According to r²SCAN on HSE06 geometries, a Fe_{Ga}-N_{O} pair in monoclinic Ga2O3 (charge +1, spin 5/2, on the Ga site with 6 O at a mean 2.00 Å and the O site with 3 Ga at a mean 1.87 Å, about Cs symmetry, nucleus: O with 3 Ga at 1.82 to 2.06 Å and 1 Fe at 2.13 Å, 2.13 Å from the atom with the most spin, mean of 2 alike) has a ¹⁷O quadrupole coupling constant of -2.80 MHz and a spin density integrated over the atom's Voronoi cell of 0.077 electrons.

At the r²SCAN on HSE06 geometries level, a C_{Al}-Y_{Al} pair in corundum (Al2O3) (charge 0, spin 1/2, about C1 symmetry, nucleus: O with 1 C at 1.39 Å and 3 Al at 1.99 to 2.20 Å, 1.39 Å from the atom with the most spin) shows a ¹⁷O quadrupole coupling constant of -9.08 MHz and a spin density integrated over the atom's Voronoi cell of 0.065 electrons.

At the r²SCAN on HSE06 geometries level, N on O's site next to interstitial H in cubic Y2O3 (space group Ia-3) (charge +1, spin 1/2, about C1 symmetry, nucleus: O with 4 Y at 2.30 to 2.34 Å, 2.72 Å from the atom with the most spin) (remark: this charge is never the stable one) shows a ¹⁷O quadrupole coupling constant of -2.24 MHz and a spin density integrated over the atom's Voronoi cell of 0.130 electrons.

According to r²SCAN on HSE06 geometries, the point defect Tc_{Ti} in rutile (O2Ti) (charge +2, spin 1/2, about C2 symmetry, nucleus: O with 1 Tc at 1.89 Å and 2 Ti at 2.04 to 2.07 Å, 1.89 Å from the atom with the most spin, mean of 4 alike) has a ¹⁷O quadrupole coupling constant of -2.31 MHz and a spin density integrated over the atom's Voronoi cell of 0.049 electrons.

At the DD-PBE0 on HSE06 geometries level, Y on Zr's site next to Y on Zr's site in ZrSiO4 (space group I41/amd) (charge -1, spin 1/2, about Cs symmetry, nucleus: O with 1 Si at 1.61 Å, 1 Y at 2.23 Å and 1 Zr at 2.23 Å, 2.97 Å from the atom with the most spin, mean of 2 alike) (remark: the sign means little, as η is near 1) shows a ¹⁷O quadrupole coupling constant of -2.49 MHz.

At the r²SCAN on HSE06 geometries level, Na on Zn's site next to a vacancy of O in wurtzite ZnO (space group P63mc) (charge 0, spin 1/2, about Cs symmetry, nucleus: O with 4 Zn at 1.93 to 1.99 Å, 1.93 Å from the atom with the most spin, mean of 2 alike) (remark: this charge is never the stable one) shows a ¹⁷O quadrupole coupling constant of -0.65 MHz and a spin density integrated over the atom's Voronoi cell of 0.035 electrons.

According to HSE06 hybrid DFT, a Ca_{Hf}-W_{Hf} pair in monoclinic HfO2 (charge -1, spin 1/2, about C1 symmetry, nucleus: O with 1 W at 1.90 Å, 1 Hf at 2.07 Å and 1 Ca at 2.38 Å, 1.9 Å from the atom with the most spin) (remark: the sign means little, as η is near 1) has a ¹⁷O quadrupole coupling constant of -3.14 MHz and an asymmetry parameter η of 0.94.

According to r²SCAN on HSE06 geometries, a Ti_{Mg}-H_{i} pair in MgO (magnesium oxide) (charge -1, spin 1, about C3v symmetry, nucleus: O with 5 Mg at 1.95 to 2.25 Å, 1 H at 2.10 Å and 1 Ti at 2.24 Å, 2.24 Å from the atom with the most spin, mean of 3 alike) has a ¹⁷O quadrupole coupling constant of 1.25 MHz and a spin density integrated over the atom's Voronoi cell of 0.044 electrons.

According to r²SCAN on HSE06 geometries, a C_{O}-Si_{Hf} pair in HfZrO4 (hafnium zirconium oxide) (space group Pc) (polar orthorhombic phase, Hf and Zr in alternate (001) planes, charge +1, spin 1/2, on the O site with 2 Hf and 1 Zr at a mean 2.11 Å, about C1 symmetry, nucleus: O with 2 Zr at 2.02 to 2.16 Å and 1 Hf at 2.08 Å, 2.78 Å from the atom with the most spin) has a ¹⁷O quadrupole coupling constant of 1.40 MHz and a spin density integrated over the atom's Voronoi cell of 0.025 electrons.

According to r²SCAN on HSE06 geometries, an Al_{Si}-B_{Si} pair in hafnon (HfO4Si) (charge -1, spin 1/2, about Cs symmetry, nucleus: O with 1 B at 1.62 Å and 2 Hf at 2.31 to 2.36 Å, with the most spin) has a ¹⁷O quadrupole coupling constant of -10.9 MHz and a spin density integrated over the atom's Voronoi cell of 0.732 electrons.

At the r²SCAN on HSE06 geometries level, a Ga_{Zr}-Nb_{Zr} pair in monoclinic O2Zr (space group P21/c) (charge -1, spin 1/2, about C1 symmetry, nucleus: O with 3 Zr at 2.15 to 2.27 Å and 1 Nb at 2.19 Å, 2.19 Å from the atom with the most spin) shows a ¹⁷O quadrupole coupling constant of -1.03 MHz and a spin density integrated over the atom's Voronoi cell of 0.036 electrons.

According to r²SCAN on HSE06 geometries, the point defect Bi_{Si} in alpha-quartz O2Si (space group P3221) (charge 0, spin 1/2, about C1 symmetry, nucleus: O with 1 Si at 1.61 Å and 1 Bi at 2.02 Å, 3.38 Å from the atom with the most spin) has a ¹⁷O quadrupole coupling constant of -5.66 MHz and a spin density integrated over the atom's Voronoi cell of 0.101 electrons.